{"formula": "ordered Ba0.5Ca0.5MgAu2Sn", "sg": "C222, No. 21", "xc": "r2SCAN", "density [g/cm³]": 8.552, "⟨dNN⟩ [angstrom]": 2.900, "lattice parameter along the a axis [angstrom]": 6.313, "cell length b [angstrom]": 12.10, "c-axis length [angstrom]": 6.359, "average bond length from Ba to its 16 closest atoms [angstrom]": 3.617}
{"formula": "magnesium hafnium selenide (MgHfSe3)", "sg": "R-3, No. 148", "xc": "r2SCAN", "density [g/cm³]": 6.095, "⟨dNN⟩ [angstrom]": 2.652, "lattice parameter along the a axis [angstrom]": 6.712, "c-axis length [angstrom]": 18.42, "⟨dNN⟩ (Hf site, 6-fold coordination) [angstrom]": 2.666}
{"formula": "tantalum zirconium carbide (Ta4Zr2C3)", "sg": "P31m, No. 157", "xc": "r2SCAN", "density [g/cm³]": 11.77, "⟨dNN⟩ [angstrom]": 2.207, "lattice parameter along the a axis [angstrom]": 5.494, "c-axis length [angstrom]": 5.087, "⟨dNN⟩ (Zr site, 3-fold coordination) [angstrom]": 2.296}
{"formula": "zinc cadmium indium sulfide (ZnCd4In2S8)", "sg": "I-4m2, No. 119", "xc": "r2SCAN", "density [g/cm³]": 4.485, "⟨dNN⟩ [angstrom]": 2.433, "lattice parameter along the a axis [angstrom]": 8.056, "c-axis length [angstrom]": 11.42, "average bond length from Zn to its 4 closest atoms [angstrom]": 2.371, "average bond length from Cd to its 4 closest atoms [angstrom]": 2.546}
{"formula": "MoTi3N4", "sg": "Pmmm", "xc": "r2SCAN", "density [g/cm³]": 6.381, "⟨dNN⟩ [angstrom]": 2.107, "lattice parameter along the a axis [angstrom]": 2.988, "cell length b [angstrom]": 4.263, "c-axis length [angstrom]": 6.039, "⟨dNN⟩ (Mo site, 6-fold coordination) [angstrom]": 2.158}
{"formula": "calcium aluminum carbide (Ca2AlC4)", "sg": "I4/mmm, No. 139", "xc": "r2SCAN", "density [g/cm³]": 2.599, "⟨dNN⟩ [angstrom]": 2.138, "lattice parameter along the a axis [angstrom]": 3.962, "c-axis length [angstrom]": 12.63, "d_avg (C site to first-shell neighbours) [angstrom]": 1.982}
{"formula": "rubidium sodium indium chloride (Rb2NaInCl4)", "sg": "P2/m, No. 10", "xc": "r2SCAN", "density [g/cm³]": 2.947, "⟨dNN⟩ [angstrom]": 3.062, "lattice parameter along the a axis [angstrom]": 7.668, "cell length b [angstrom]": 4.468, "c-axis length [angstrom]": 7.845, "conventional-cell β [degrees]": 109.2}
{"formula": "HfMo2SiC4", "sg": "P3m1, No. 156", "xc": "r2SCAN", "density [g/cm³]": 7.176, "⟨dNN⟩ [angstrom]": 2.006, "lattice parameter along the a axis [angstrom]": 3.375, "⟨dNN⟩ (Hf site, 4-fold coordination) [angstrom]": 2.138}